At the DFT-r2SCAN level, BaZnO₂ (No. 63) ((010) biaxial strain, ε = +2%) shows a calculated smallest direct gap of 2.714 eV.